compound  symmetry  method  overall single-axis fraction of the CBM spin texture (r2SCAN) [%]  ΔE_valley (VBM, r2SCAN) [meV]
Cs4HgTeF4  P3m1  r2SCAN with spin-orbit coupling  50  0.000